Simulation summary

Within r2SCAN meta-GGA, cubic zinc-blende AlN with 12.5% of the cations substituted by Be and 12.5% by Zr (σ = 0, single SQS configuration, Al36Be6Zr6N48) (remark: not checked against measurements) is found to have an energy difference from the wurtzite phase, E − E_wurtzite of 45.2 meV per formula unit.

Within rev-vdW-DF2 with HSE06 band edges, a scandium-for-lead substitution in rock-salt PbS (atoms exchanged with reservoirs of the pure elements) (remark: not checked against measurements) is found to have a defect formation energy at mid-gap of -3.22 eV and a most stable charge state with the Fermi level at midgap of 1 e.

A C atom (bonded to 3 H and Al) of intact adsorbed AlMeCl2 on bare Mo(110) surface (areal coverage of 0.89 per square nanometer) was studied in r²SCAN ΔSCF on r²SCAN+rVV10 geometries (remark: not checked against measurements; at best metastable, as a reacted form is lower), where its initial-state part of the C 1s shift (relative to C bonded to 3 H and Al in gaseous AlMeCl2, after adding the adsorbate-free surface's work function) equals -0.42 eV.

perovskite-phase BaZrO3 with Zn occupying 1 of the Zr sites and La occupying 2 of the Ba sites in 8 formula units (lowest-energy configuration found, zero stress, space group P1, pseudocubic axes a ≤ b ≤ c, single-domain response at 0 K and constant strain) was studied in DFT-LDA (remark: the same calculation in r2SCAN+rVV10 missed its lab check; the cell is polar, so this may be a frozen ferroelectric's response), where its static relative permittivity ε_r (lowest principal value) equals 36.3, its median eigenvalue of the static permittivity tensor ε_s equals 37.5 and its static relative permittivity ε_r (maximum principal value) equals 47.3.

A lead-for-aluminum substitution in Al2SbAs (No. 115) (alloy with an ordered atomic arrangement) was studied in HSE06 hybrid DFT (remark: this method missed its lab check on levels), where its zero-phonon energy for hole capture at a centre of charge 0 equals 1.05 eV, its reorganization energy for hole capture by the q = 0 defect equals 0.25 eV, its average vibrational quantum for hole capture by a center of charge 0 equals 25 meV, its S (Huang–Rhys, lower bound) for h⁺ capture at q = 0 equals 10.1, its classical hole capture barrier from the configuration coordinate diagram (initial charge 0) equals 0.64 eV and its emission peak energy for radiative hole capture in charge state 0 equals 0.80 eV.

Within LAK ΔSCF on r²SCAN geometries, a Zn atom (neighbours O at 1.96, 1.96 and 2.03 Å; H at 1.62 Å; nearest metal In at 2.80 Å; 1.62 Å from the defect) at an O vacancy holding one H (charge -1; as H on metal; the missing O was bonded to 2 In and 2 Zn; nearest metals In at 1.9 Å, Zn at 2.1 Å, Zn at 2.1 Å, In at 2.2 Å and Zn at 3.5 Å) in amorphous indium-zinc oxide (1:2 In:Zn) (remark: not checked against measurements; a learned potential made the glass; it may ionize in a larger cell; metals trap two of the electrons, and in HSE06 such forms are almost never as stable as charge +1; without the cell's charged background, about 0.2 eV higher per unit of positive charge) is found to have a ΔBE(Zn 2p) relative to the Zn mean in the defect-free film of -0.03 eV.

The band of the antisymmetric deformation of CH3 bonded to N (mixed with the umbrella of CH3 bonded to N; the lower in wavenumber of 2 such; one mode per cell) at the reacting site after the step Hf(NMe2)4 → Hf(NMe2)3* + NMe2* on pristine Ir(111) (simulation cell of 1.0 nm²) was studied in rev-vdW-DF2 (remark: not checked against measurements; the product may have lower forms), where its out-of-plane IR intensity per cell equals 0.0 km/mol.

A copper interstitial defect in Al8SbAs7 (No. 216) (ordered alloy, elemental reference states for all atomic chemical potentials) was studied in rev-vdW-DF2 with HSE06 band edges (remark: a lower state may be missing; not checked against measurements), where its defect formation energy at mid-gap equals 1.21 eV and its most stable charge state with the Fermi level at midgap equals 1 e.

Within HSE06 hybrid DFT, the aluminum-nitrogen pair (Al_Hf–N_O) in HfZrO4 (No. 7) (polar orthorhombic phase, Hf and Zr in alternate (001) planes, charge +3, spin 1/2, on the O site with 2 Hf and 1 Zr at a mean 2.11 Å, about C1 symmetry, nucleus: Zr with 7 O at 2.09 to 2.28 Å, 3.19 Å from the atom with the most spin) (remark: the isotropic part is numerically unsure by about 3 MHz; the isotropic part lacks core polarization) is found to have a smallest-magnitude principal value of the ⁹¹Zr hyperfine tensor of -7.12 MHz, an intermediate-magnitude principal value of the ⁹¹Zr hyperfine tensor of -7.29 MHz and a ⁹¹Zr principal hyperfine coupling constant of largest magnitude of -11.9 MHz.

Within HSE06 hybrid DFT, H interstitial in the interfacial region of amorphous Al2O3 on the (-201) surface of β-Ga2O3 (0.2 Å into the β-Ga2O3 from interface 1, bonded to 1 O at charge +1, bonded to 3 Al at charge -1) (remark: one site in one model) is found to have an integrated spin density in charge state -1 of 0.00 Bohr magnetons, a minimum bond length at the H atom (H–Al bond), charge state -1 of 1.749 Å and a partial charge of the hydrogen atom from intrinsic atomic orbitals, charge state -1 of -0.28 e.

Within PBEsol on HSE06 geometries, a substitutional iridium atom in diamond (C) (charge 0, spin 1/2, about C3v symmetry, nucleus: Ir with 12 C at 1.84 to 2.58 Å, part of the defect and with the most spin) (remark: transition-metal guests' couplings missed their lab check; the orbital term is left out, and may be large; the isotropic part lacks core polarization) is found to have an anisotropic ¹⁹³Ir hyperfine constant b (A∥ = a + 2b) of 47.2 MHz.

An H atom (neighbours Zn at 1.88 Å (which has 4 O), Zn at 1.90 Å (3 O), Zn at 1.97 Å (4 O); nearest O at 2.92 and 2.95 Å) at an O vacancy holding one H (charge +1; as H on metal; the missing O was bonded to 4 Zn; nearest metals Zn at 1.9 Å, Zn at 2.0 Å, Zn at 2.0 Å, Zn at 3.0 Å and Zn at 3.5 Å) in amorphous indium-zinc oxide (1:3 In:Zn) was studied in HSE06 on r²SCAN geometries (remark: such values missed their lab check, which had only other elements; a learned potential made the glass), where its electric quadrupole coupling constant C_Q of the ²H nucleus equals -0.030 MHz and its η (EFG) equals 0.67.

Within LAK on r²SCAN geometries, a Zn atom (bonded to 4 O; 3.63 Å from the defect) at an O vacancy with one H 3.5 Å away (charge -1; as H on metal; the missing O was bonded to 2 Ga and 1 Zn; the metals nearest to the vacant site are Ga at 1.3 Å, Ga at 1.8 Å, Zn at 2.1 Å, Ga at 3.2 Å and Ga at 3.5 Å) in amorphous Ga-Zn oxide (Ga:Zn = 2:1) (remark: such values missed their lab check; a learned potential made the glass; metals trap two of the electrons; the sign means little, as η is near 1) is found to have a ⁶⁷Zn quadrupole coupling constant (C_Q) of -20.9 MHz.

Within RPBE on r²SCAN geometries, the recoil ejection of MgF2 from the surface of MgO(100) with each replaced O exchanged for 2 F, 0.7 per nm², starting from the bare surface (outward-normal kick to the whole MgF2 group incl. shared ligands, 4 Mg-O and 5 F-Mg bonds to the surface, Mg 1.41 Å below the highest atom, 1.41 nm² cell, 0 K) (remark: not checked against measurements) is found to have an energy cost of removing a neutral MgF2 group with both fragment and surface held rigid of 11.60 eV.

Within harmonic transition-state theory on optB88-vdW//rev-vdW-DF2, the reaction CH* → C* + H* on Co/Si-terminated CoSi(100) precovered with 15.4 Si per nm² (1.17 nm² cell) (remark: the same calculation in rev-vdW-DF2 missed its lab check on clean surfaces' barriers) is found to have a log10 of the rate constant of the forward reaction in s⁻¹ at 200 °C of -8.1, a log10 of the rate constant of the forward reaction in s⁻¹ at 300 °C of -4.3 and a log10 of the rate constant of the forward reaction in s⁻¹ at 400 °C of -1.7.

the reaction Al(N(CH3)2)(acac)* → Al(acac)* + N(CH3)2* on Al/Cu-terminated θ-CuAl2(101) (acac: acetylacetonate) was studied in harmonic transition-state theory on RPBE//rev-vdW-DF2, where its log10 of the rate constant of the forward reaction in s⁻¹ at 200 °C equals 8.2, its log10 of the rate constant of the forward reaction in s⁻¹ at 300 °C equals 9.2, its log10 of the rate constant of the forward reaction in s⁻¹ at 400 °C equals 9.9 and its log10 of the reverse rate coefficient in s⁻¹ per surface site at 300 °C, for unit coverages of the reacting species equals 13.1.

Within r²SCAN+rVV10 on rev-vdW-DF2 geometries, an ordered monolayer of the phosphonic acid C6H6F9O3P (R-PO(OH)2 → RPO3H* + H*, R = 1H,1H,2H,2H-perfluorohexyl, H* on a surface anion) on bare monoclinic ZrO2(-111) (3.38 molecules per nm², 3 per cell) (remark: not checked against measurements) is found to have a ΔE_rxn per molecule (vs uncoated surface + gas, negative if favourable) of -3.80 eV.

ScI3 adsorbed on Al/Sc-terminated Al3Sc(111) precovered with 10.3 H per nm² (1.16 nm² cell) was studied in optB88-vdW//rev-vdW-DF2 (remark: the same calculation in rev-vdW-DF2 missed its lab check on clean surfaces), where its E_ad (negative = bound) equals -2.97 eV and its change in adsorption energy relative to the clean surface (positive = weaker binding) equals 0.68 eV.

the gas-phase abstraction Rh(EtCp)(chd) + OH → Rh(cyclo[C(CH2CH2)CHCHCHCH])(chd) + H2O (chd: 1,3-cyclohexadiene) was studied in ωB97X-D3(BJ), where its r(C–H) of the reacting bond in the first reactant equals 1.10 Å, its Mayer bond order in reactant 1 of the C–H bond involved in the reaction equals 0.97, its Hirshfeld atomic charge on rhodium in reactant 1 equals 0.33 e and its partial charge on the reacting carbon atom of the first reactant (Hirshfeld) equals -0.12 e.

Within r2SCAN meta-GGA, Ru (P63/mmc) (in shear on (11-22) along [-1-123], other stresses relaxed) is found to have a true (Cauchy) shear stress when sheared by 1.4% of 3.08 GPa, a true (Cauchy) shear stress when sheared by 3.5% of 7.72 GPa and a true (Cauchy) shear stress when sheared by 7% of 15.1 GPa.

Within r²SCAN on HSE06 geometries, the vacancy-vacancy pair (V_Ge–V_O) in hexagonal GeO2 (charge +1, spin 1/2, about C1 symmetry, nucleus: O with 2 Ge at 1.74 to 1.75 Å, 2.87 Å from the atom with the most spin) is found to have an eQV_zz/h at the ¹⁷O nucleus of -7.27 MHz and a Voronoi spin population of the atom of 0.019 electrons.

Within DD-r²SCAN + one-dimensional multiphonon theory with HSE06 coupling, the vacancy-vacancy pair (V_In–V_O) in bixbyite In2O3 (No. 206) (In sublattice position coordinated by 6 O atoms, mean separation 2.19 Å, total spin magnetization 1 μB (charge state +2), 0 μB (charge state +1)) (remark: one charge is never the lowest (negative U); the host also self-traps holes; from an extrapolated curve; the repulsion is overstated; such values missed their lab check badly, and real capture can be far faster) is found to have a direct nonradiative multiphonon hole capture cross section at T = 300 K, initial charge state +1 of 1.1e-21 cm².

Within r²SCAN+rVV10, the band of the antisymmetric stretch of H bonded to Hf and Si (the lower in wavenumber of 2 such; one mode per cell) at the reacting site after the step O-H* + SiH3(NSi2H6) → O-SiH3* + disilazane on hydroxylated monoclinic HfO2(-111) with terminal and bridging OH densities of 2.3 and 2.3 nm⁻² respectively (simulation cell of 1.3 nm²) (remark: such values missed their lab check in r2SCAN+rVV10; the product may have lower forms) is found to have a ν̃_harm of 1482 cm^-1 and a vibrational wavenumber in the harmonic approximation with hydrogen exchanged for deuterium of 1058 cm^-1.

the gas-phase ligand-exchange reaction ZrH2F2 + SiH4 → ZrH3F + SiH3F was studied in r²SCAN-D4//ωB97X-D3(BJ) (remark: not checked against measurements; the saddle lies below the separated products), where its activation enthalpy at 298 K relative to the separated reactants on the singlet surface equals 92.2 kJ/mol.